Computed values

* Ag2In2Zr2Te3Se3 [Pm]: AM05 (remark: doubtful: it includes the strain energy of another functional's geometry) energy of mixing from AgInZrTe3 and AgInZrSe3 in the P21/m structure 30.38 meV/atom